LAK on r2SCAN geometries predicts that an O atom (bonded to 1 In, 1 Ga and 1 Zn; to 2 In, 1 Ga and 1 Zn without the defect; 3.72 Å from the defect) at an O vacancy holding one H (charge +1; as H on metal; the missing O was bonded to 2 In and 1 Ga; nearest metals Ga at 1.8 Å, In at 2.3 Å, In at 2.4 Å, Ga at 3.3 Å and In at 3.4 Å) in InGaZnO₄ (amorphous, low density, 5.24 g/cm³) (remark: such values missed their lab check; a learned potential made the glass) has a quadrupole coupling C_Q of ¹⁷O of -3.92 MHz.